First-principles data

crystal & space group & case & theory & remark & result \\
\hline
tetragonal ZrO$_2$:Y,W (P42/nmc, 12.5% Y and 6.25% W relative to all cations) & - & zero stress, one Zr$_{26}$Y$_4$W$_2$O$_{64}$ special quasirandom structure (SQS) & HSE06 on r²SCAN+rVV10 geometries & not checked against measurements; the tetragonal cell is distorted, and is tetragonal only on average & theoretical E$_{gap}$ (counting any defect levels) 4.46 eV \\
ScF$_3$(100), fivefold site & - & reaction Sc* + 3 F* + 2 THF(g) → Sc vacancy + ScF3(THF)2(g) at a top Sc atom (originally bonded to 5 F), A = 1.62 nm² per surface cell & ωB97M-V//r²SCAN+rVV10 & not checked against measurements; includes a rearrangement of the surface; the vacancy's form may be peculiar to r2SCAN+rVV10 & overall ΔE per removed atom 2.93 eV \\
product complex of the gas-phase protolysis Ta((CH3)3CN)(N(CH3)2)3 + (CH3)3CNH2 → Ta((CH3)3CNH)((CH3)3CN)(N(CH3)2)2 + HN(CH3)2 & - & multiplicity: singlet & ωB97X-D3(BJ) & - & d(H–N) for the bond formed by the reaction 1.02 Å; H-N MBO (bond formed on reaction) 0.95 \\
bare Pd(111) slab & - & Al atom (in C2H6Al; bonded to 2 C, and to 3 Pd of the surface) of the adsorbed product of the step AlMe3 → AlMe2* + Me*, surface concentration Γ = 0.95 nm⁻² & RPBE ΔSCF on r²SCAN+rVV10 geometries & not checked against measurements; the product may have lower forms & core-level Al 2p3/2 binding-energy shift (relative to Al bonded to 3 C in gaseous AlMe3, after adding the adsorbate-free surface's work function) -1.57 eV \\
mono-H-terminated Si(111), one H per top-layer Si & - & etch step (*Si)SiBr3 + Br(g) → *Si• + SiBr4(g) (Br• breaking the last Si-Si back bond; once the site has reacted with 2 HBr), A = 1.15 nm² per surface cell & rev-vdW-DF2//r²SCAN+rVV10 & not checked against measurements; without the halogen atom's spin-orbit coupling & adsorption energy E$_{ads}$ prior to reaction, with negative values for exothermic adsorption -0.45 eV \\
C (carbon) & Fd$\bar{3}$m & $\mathrm{Sn_{C}}$–$\mathrm{B_{C}}$ complex, charge 0, spin 1/2, about C3v symmetry, nucleus: C with 1 B at 1.54 Å, 3 C at 1.54 to 1.55 Å and 1 Sn at 2.56 Å, 1.54 Å from the atom with the most spin, mean of 3 alike & HSE06 & - & smallest-magnitude principal component of the carbon-13 HFC tensor 1.65 MHz; ¹³C hyperfine tensor eigenvalue with the second-largest absolute value -9.95 MHz; ¹³C hyperfine tensor eigenvalue with the largest absolute value -11.3 MHz; core-polarization contribution to the ¹³C isotropic hyperfine coupling constant -2.95 MHz \\
N$_2$* → 2 N* on NH-precovered Mo(321) (12.6 NH/nm²) & - & lateral cell area: 1.11 nm² & optB88-vdW//rev-vdW-DF2 & not checked against measurements & ΔE$_{rxn}$ (species adsorbed separately) -1.91 eV \\
OH-terminated amorphous InGaZnO$_4$ (6.9 OH nm⁻²) & - & reaction O-InEt2* + H2O → O-InEt(OH)* + C2H6 (co-reactant's ligand exchange; following O-H* + InEt3 → O-InEt2* + C2H6; the grafted In is bonded to two O of the surface), lateral cell size 1.16 nm² & transition-state theory on RPBE//r²SCAN+rVV10 & r2SCAN+rVV10 missed its lab check on barriers; one patch of a glass that a learned potential made; other bonds change too; the barrier may be largely the molecule's release from another site & log10 reaction rate (s⁻¹ per free site, from the gas, 1 Torr, 100 °C) -13.0; log10 reaction rate (s⁻¹ per free site, from the gas, 1 Torr, 200 °C) -9.9; log10 reaction rate (s⁻¹ per free site, from the gas, 1 Torr, 300 °C) -7.8; log10 reaction rate (s⁻¹ per free site, from the gas, 1 Torr, 400 °C) -6.3; log10 k for the surface reaction of the adsorbed reactant (k in s⁻¹, 100 °C) -5.6; log10 k for the surface reaction of the adsorbed reactant (k in s⁻¹, 200 °C) -1.8 \\
gaseous TeMePh & - & name: methyl(phenyl)tellurium & ωB97M-V//ωB97X-D3(BJ) & not checked against measurements & IP_vert 7.48 eV; adiabatic ionisation energy 7.44 eV \\
bare Rh(111) & - & Cl atom (in Cl3Si; bonded to Si, and to Rh of the surface; one of 2 alike) of the adsorbed product of the step SiCl4 → SiCl3* + Cl*, coverage 1.01 per nm² & r²SCAN+rVV10 & the product may have lower forms & Cl-Si bond distance 2.15 Å; r(Cl_ads–Rh_surf) 2.52 Å; vertical offset Δz from the highest non-H atom of the pre-adsorption surface 2.6 Å \\
Ni$_3$Si (trinickel silicide) & Pm$\bar{3}$m & vacancy-mediated Co diffusion, on the Ni sublattice, in a pair with one Ni vacancy & optB86b-vdW on r²SCAN geometries & - & transition-state cobalt magnetic moment 0.49 μB \\
orthorhombic antipolar HfO$_2$ (space group No. 61, Pbca) containing yttrium on 9.38% and vanadium on 9.38% of its cation sites & - & zero stress, one Hf$_{26}$Y$_3$V$_3$O$_{64}$ special quasirandom structure (SQS) & r²SCAN+rVV10 & - & cell volume divided by the number of cation sites 32.80 Å³ \\